Compound, Space group, System, Theory, Electronic density of states near the Fermi level (within about 0.2 eV) [states/eV per atom], Average Fermi velocity [10⁵ m/s]
I (iodine), I4/mmm, at a pressure of 6 GPa, DFT (LDA), 0.462, 13.05